According to r2SCAN meta-GGA, cubic intermetallic Mg4Ag3Au (Im-3m) has a calculated bandgap energy of 0.00 eV.